Computed values

compound  space group  case  functional  ⁷³Ge NQCC (eQV_zz/h) [MHz]  spin density integrated over the atom's Voronoi cell [electrons]
rutile germanium dioxide  P42/mnm  yttrium at the germanium position, charge +1, spin 1, about C2v symmetry, nucleus: Ge with 6 O at 1.83 to 1.98 Å, 1.98 Å from the atom with the most spin, mean of 2 alike  r2SCAN on HSE06 geometries  16.1  -0.009